Calculated properties

Task: estimate the r²SCAN+U result for the (01-12) surface of Tl4Ni3PdO14 (R-3m) (no spin).
Answer: E_surf 1.80 J/m^2

Task: estimate the r²SCAN+rVV10 result for the (100) surface of CdTe (Pa-3).
Answer: E_surf 0.36 J/m^2

Task: estimate the DFT (r2SCAN) result for the (010) surface plane of RuAsTe (P2₁/c, #14).
Answer: E_surf 1.12 J/m^2

Q: What does r²SCAN+rVV10 give for the (001) surface plane of HgZnTe₂ (I4̄2d, #122)?
A: The E_surf is 0.39 J/m^2.

Q: What does DFT (r2SCAN) give for the (031) surface plane of MoIr₂ (Pmmn, #59)?
A: The E_surf is 2.88 J/m^2.

Task: estimate the r²SCAN+rVV10 result for the (031̄) surface plane of CdGa₃SnP₅ (P1, #1).
Answer: E_surf 0.97 J/m^2

Task: estimate the DFT (r2SCAN) result for the (010) surface plane of YBi₁₅O₂₄ (Pm, #6).
Answer: E_surf 0.37 J/m^2

Q: What does DFT (r2SCAN) give for the (012) surface plane of Ni₈AlGe₃ (Pm, #6) (no spin)?
A: The E_surf is 1.82 J/m^2.